* hydroxylated α-Al2O3(0001) surface with 15.3 bridging OH groups per nm², F atom (in F4P; bonded to P; F-P 1.55 Å; one of 2 alike) of reacted PF5 (split into F4HOP (with OH from the slab, with no bond to the surface) and F (on Al)), surface coverage 0.73 nm⁻²: HSE06 ΔSCF on r2SCAN+rVV10 geometries (remark: not checked against measurements; other products may be lower) F 1s XPS chemical shift from gas-phase PF5 (reference averaged over its chemically distinct F atoms bonded to P) -2.15 eV
* clean CoSi2(111) with the surface stacking sequence Si/Co/Si, F atom (bonded to Si of the surface; one of 3 alike) of reacted SF4 (split into FS (on Co and Si) and 3 × F (on Si)), surface coverage 0.91 nm⁻²: PBEsol ΔSCF on r2SCAN+rVV10 geometries (remark: not checked against measurements; other products may be lower) F 1s binding energy shift relative to the average over inequivalent F atoms bonded to S in gas-phase SF4, with the adsorbate-free surface's work function added -3.83 eV
* clean TiN(100), F atom (bonded to Ti of the surface) of the adsorbed product of the step MoF6 → MoF5* + F*, surface coverage 0.86 nm⁻²: PBEsol ΔSCF on r2SCAN+rVV10 geometries (remark: not checked against measurements; the program warned about the relaxation's electronic state; may be in another magnetic state; the product may have lower forms) F 1s CLS vs. Mo-bonded F in gas-phase MoF6 (WF of the adsorbate-free surface added) -6.59 eV
* dehydrated amorphous SiO2 with strained, exposed Si sites and 1.4 free OH/nm², F atom (bonded to Si of the surface) of reacted WF6 (split into F5W (on O) and F (on Si)), surface coverage 0.69 nm⁻²: HSE06 ΔSCF on r2SCAN+rVV10 geometries (remark: not checked against measurements; one small patch, and a learned potential made the glass; the surface is metastable, as it has a lower form; other products may be lower) chemical shift ΔE_b of the fluorine 1s binding energy relative to fluorine bonded to tungsten in WF6 vapour -0.85 eV
* amorphous InGaZnO4 with 6.9 OH groups/nm², F atom (in C5HF6O2; bonded to C; one of 6 alike) of reacted hexafluoroacetylacetone (enol) (split into C5HF6O2 (on Ga) and H (on O)), surface coverage 0.86 nm⁻²: PBEsol ΔSCF on r2SCAN+rVV10 geometries (remark: not checked against measurements; one small patch, and a learned potential made the glass; the surface is metastable, as it has a lower form; other products may be lower) chemical shift ΔE_b of the F 1s photoelectron line against C-bonded F (1.35 Å from its heavy-atom neighbour) in hexafluoroacetylacetone vapour -1.02 eV
* Ru(0001) with 1 ML of H in fcc sites, F atom (in ClF; bonded to Cl) of reacted ClF3 (split into ClF2 (on Ru) and F (on Ru)), surface coverage 0.99 nm⁻²: PBEsol ΔSCF on r2SCAN+rVV10 geometries (remark: not checked against measurements; other products may be lower) F 1s binding energy shift relative to the average over inequivalent F atoms bonded to Cl in gas-phase ClF3, with the adsorbate-free surface's work function added -4.86 eV
* Si(100)-(2×1), with one Cl on each dimer atom, F atom (bonded to Si of the surface; F-surface Si 1.58 Å; one of 2 alike) of reacted NF3 (split into N (on Si) and 3 × F (on Si)), coverage 0.85 per nm²: HSE06 ΔSCF on r2SCAN+rVV10 geometries (remark: not checked against measurements; other products may be lower) chemical shift ΔE_b of the fluorine 1s binding energy relative to fluorine bonded to nitrogen in NF3 vapour -3.10 eV
* cubic scandium(III) oxide [Ia-3, no. 206], F_{O}-H_{i} associate, charge 0, atom: F with 4 Sc at 2.16 to 2.47 Å and 5 O at 2.68 to 2.76 Å, part of the defect: HSE06 ΔSCF on r2SCAN geometries (remark: such values missed their lab check, which had only other elements) F 1s core-level binding energy shift relative to substitutional F on the O site in charge state +1 -0.53 eV